DFT results

When Ni5Si (space group Cmmm) is calculated with r2SCAN, the formation energy is -0.26 eV/atom. When O4ScV (space group P2/c) is calculated with r²SCAN+U, the formation energy is -3.01 eV/atom. When Fe4Si (space group I4/m) is calculated with r2SCAN, the formation energy is -0.12 eV/atom. We ran HSE06 on MgNd2O6Sn (space group P21/c) and found that its formation energy is -2.85 eV/atom. When Cu4Ge2Hf3 (space group P-62m) is calculated with r2SCAN, the formation energy is -0.47 eV/atom. When OSi2Ti6 (space group P-62m) is calculated with r2SCAN, the formation energy is -0.90 eV/atom. We ran r2SCAN on GeNp2Ru3 (space group R-3m) and found that its formation energy is -0.48 eV/atom. We ran r²SCANh on BGa15N16 (space group Im-3m) and found that its formation energy is -0.09 eV/atom. We ran r2SCAN on AsBePSn (space group Cc) and found that its formation energy is -0.27 eV/atom. When AlMgSi (space group Pnma) is calculated with PBEsol, the formation energy is -0.07 eV/atom. When Ba2Ti11O24 (space group P1) is calculated with HSE06, the formation energy is -3.21 eV/atom. We ran r2SCAN on Pd40PrSn8Y7 (space group I4/mmm) and found that its formation energy is -0.70 eV/atom. We ran r2SCAN on AlAsO3 (space group Pnma) and found that its formation energy is -2.05 eV/atom. We ran HSE06 on Ga4Sb2SeSn (space group I-4) and found that its formation energy is -0.24 eV/atom. When AlAsCdSe (space group Pca21) is calculated with r2SCAN, the formation energy is -0.69 eV/atom. When AlHf3N4 (space group Pm-3m) is calculated with r²SCAN+rVV10, the formation energy is -1.63 eV/atom. We ran r2SCAN on V4Zn5 (space group I4/mmm) and found that its formation energy is -0.08 eV/atom. When Al2Mg2SSe4 (space group P-3m1) is calculated with r²SCAN+rVV10, the formation energy is -1.25 eV/atom. When Ir2S2Sc7 (space group Imm2) is calculated with r2SCAN, the formation energy is -1.23 eV/atom. We ran r2SCAN on BNd3O9W (space group P63) and found that its formation energy is -3.27 eV/atom. When Sr2GdCu3O7 (space group Pmmm) is calculated with r²SCAN+U, the formation energy is -2.08 eV/atom. We ran r2SCAN on BiMg2O6V (space group Cmcm) and found that its formation energy is -2.49 eV/atom. When Ir16NiSi15 (space group Cm) is calculated with r2SCAN, the formation energy is -0.66 eV/atom. We ran r²SCAN+U on Fe3O4 (space group Imma) and found that its formation energy is -1.65 eV/atom. Experiment gives Fe3O4 (magnetite, α, Fd-3m) a formation enthalpy of -1118.4 kJ/mol (298 K).